Boltzmann equation in r2SCAN+rVV10, with Cd's mass set to 65.4 predicts that Cd4TeSe3 [R3m] (temperature: 300, grain: 20, mass of: Cd, mass: 65.4) has a wave-like tunneling fraction of the lattice thermal conductivity at 300 K from the Boltzmann transport equation in r2SCAN with the mass of one element altered of 4.00 %, a 4-phonon to total scattering rate ratio τ_4ph⁻¹/τ_tot⁻¹ for heat-carrying modes with one element's mass rescaled (phonon BTE, r2SCAN, 300 K) of 31.0 %, a Λ50 at 300 K (phonon BTE, r2SCAN, mass of one element changed) of 58.9 nm, a BTE-calculated LTC along the a axis at 300 K using r2SCAN with one element assigned a different mass of 4.17 W/m-K, a b-direction κph at 300 K from the Peierls–Boltzmann equation at the r²SCAN level, with one element assigned a different atomic mass of 4.17 W/m-K and a κph ∥ c (300 K, phonon BTE, DFT-r2SCAN, modified mass for one element) of 3.50 W/m-K.

Boltzmann equation in r2SCAN, with Ti's mass set to 91.2 gives Ti3WN6 [Cmc21] (temperature: 300, grain: 20, mass of: Ti, mass: 91.2) a wave-like tunneling fraction of the lattice thermal conductivity at 300 K from the Boltzmann transport equation in r2SCAN with the mass of one element altered of 11.67 %, a 4-phonon to total scattering rate ratio τ_4ph⁻¹/τ_tot⁻¹ for heat-carrying modes with one element's mass rescaled (phonon BTE, r2SCAN, 300 K) of 3.6 %, a Λ50 at 300 K (phonon BTE, r2SCAN, mass of one element changed) of 18.3 nm, a BTE-calculated LTC along the a axis at 300 K using r2SCAN with one element assigned a different mass of 5.51 W/m-K, a b-direction κph at 300 K from the Peierls–Boltzmann equation at the r²SCAN level, with one element assigned a different atomic mass of 2.30 W/m-K and a κph ∥ c (300 K, phonon BTE, DFT-r2SCAN, modified mass for one element) of 6.20 W/m-K.

Boltzmann equation in r2SCAN+rVV10, with In's mass set to 209 predicts that InGeSe3 [P-31m] (temperature: 300, mass of: In, mass: 209.0) has a wave-like tunneling fraction of the lattice thermal conductivity at 300 K from the Boltzmann transport equation in r2SCAN with the mass of one element altered of 4.42 %, a 4-phonon to total scattering rate ratio τ_4ph⁻¹/τ_tot⁻¹ for heat-carrying modes with one element's mass rescaled (phonon BTE, r2SCAN, 300 K) of 6.4 %, a Λ50 at 300 K (phonon BTE, r2SCAN, mass of one element changed) of 65.9 nm, a BTE-calculated LTC along the a axis at 300 K using r2SCAN with one element assigned a different mass of 3.20 W/m-K, a b-direction κph at 300 K from the Peierls–Boltzmann equation at the r²SCAN level, with one element assigned a different atomic mass of 3.20 W/m-K and a κph ∥ c (300 K, phonon BTE, DFT-r2SCAN, modified mass for one element) of 1.22 W/m-K.

Boltzmann equation in r2SCAN+rVV10, with Te's mass set to 32 gives GaInCu2Te4 [I-4] (temperature: 300, mass of: Te, mass: 32.0) a wave-like tunneling fraction of the lattice thermal conductivity at 300 K from the Boltzmann transport equation in r2SCAN with the mass of one element altered of 0.79 %, a 4-phonon to total scattering rate ratio τ_4ph⁻¹/τ_tot⁻¹ for heat-carrying modes with one element's mass rescaled (phonon BTE, r2SCAN, 300 K) of 21.0 %, a Λ50 at 300 K (phonon BTE, r2SCAN, mass of one element changed) of 233.7 nm, a BTE-calculated LTC along the a axis at 300 K using r2SCAN with one element assigned a different mass of 11.71 W/m-K, a b-direction κph at 300 K from the Peierls–Boltzmann equation at the r²SCAN level, with one element assigned a different atomic mass of 11.71 W/m-K and a κph ∥ c (300 K, phonon BTE, DFT-r2SCAN, modified mass for one element) of 10.99 W/m-K.

Boltzmann equation in r2SCAN, with Pd's mass set to 28.1 gives PdK2As2 [Cmcm] (temperature: 300, mass of: Pd, mass: 28.1) a wave-like tunneling fraction of the lattice thermal conductivity at 300 K from the Boltzmann transport equation in r2SCAN with the mass of one element altered of 12.00 %, a 4-phonon to total scattering rate ratio τ_4ph⁻¹/τ_tot⁻¹ for heat-carrying modes with one element's mass rescaled (phonon BTE, r2SCAN, 300 K) of 14.0 %, a Λ50 at 300 K (phonon BTE, r2SCAN, mass of one element changed) of 9.3 nm, a BTE-calculated LTC along the a axis at 300 K using r2SCAN with one element assigned a different mass of 0.75 W/m-K, a b-direction κph at 300 K from the Peierls–Boltzmann equation at the r²SCAN level, with one element assigned a different atomic mass of 0.78 W/m-K and a κph ∥ c (300 K, phonon BTE, DFT-r2SCAN, modified mass for one element) of 1.30 W/m-K.

Boltzmann equation in r2SCAN, with Ga's mass set to 27 predicts that Ga2SiO5 [Pnnm] (temperature: 300, mass of: Ga, mass: 27.0) has a wave-like tunneling fraction of the lattice thermal conductivity at 300 K from the Boltzmann transport equation in r2SCAN with the mass of one element altered of 12.38 %, a 4-phonon to total scattering rate ratio τ_4ph⁻¹/τ_tot⁻¹ for heat-carrying modes with one element's mass rescaled (phonon BTE, r2SCAN, 300 K) of 9.3 %, a Λ50 at 300 K (phonon BTE, r2SCAN, mass of one element changed) of 32.8 nm, a BTE-calculated LTC along the a axis at 300 K using r2SCAN with one element assigned a different mass of 4.23 W/m-K, a b-direction κph at 300 K from the Peierls–Boltzmann equation at the r²SCAN level, with one element assigned a different atomic mass of 7.45 W/m-K and a κph ∥ c (300 K, phonon BTE, DFT-r2SCAN, modified mass for one element) of 7.45 W/m-K.

Boltzmann equation in r2SCAN+rVV10, with S's mass set to 79 gives orthorhombic GeS [Pnma] (temperature: 300, mass of: S, mass: 79.0) a wave-like tunneling fraction of the lattice thermal conductivity at 300 K from the Boltzmann transport equation in r2SCAN with the mass of one element altered of 3.00 %, a 4-phonon to total scattering rate ratio τ_4ph⁻¹/τ_tot⁻¹ for heat-carrying modes with one element's mass rescaled (phonon BTE, r2SCAN, 300 K) of 9.0 %, a Λ50 at 300 K (phonon BTE, r2SCAN, mass of one element changed) of 21.1 nm, a BTE-calculated LTC along the a axis at 300 K using r2SCAN with one element assigned a different mass of 1.60 W/m-K, a b-direction κph at 300 K from the Peierls–Boltzmann equation at the r²SCAN level, with one element assigned a different atomic mass of 10.51 W/m-K and a κph ∥ c (300 K, phonon BTE, DFT-r2SCAN, modified mass for one element) of 4.08 W/m-K.

Boltzmann equation in r2SCAN, with Mg's mass set to 9 gives chalcopyrite SnMgAs2 (temperature: 300, mass of: Mg, mass: 9.0) a wave-like tunneling fraction of the lattice thermal conductivity at 300 K from the Boltzmann transport equation in r2SCAN with the mass of one element altered of 1.00 %, a 4-phonon to total scattering rate ratio τ_4ph⁻¹/τ_tot⁻¹ for heat-carrying modes with one element's mass rescaled (phonon BTE, r2SCAN, 300 K) of 9.0 %, a Λ50 at 300 K (phonon BTE, r2SCAN, mass of one element changed) of 280.8 nm, a BTE-calculated LTC along the a axis at 300 K using r2SCAN with one element assigned a different mass of 13.86 W/m-K, a b-direction κph at 300 K from the Peierls–Boltzmann equation at the r²SCAN level, with one element assigned a different atomic mass of 13.86 W/m-K and a κph ∥ c (300 K, phonon BTE, DFT-r2SCAN, modified mass for one element) of 14.49 W/m-K.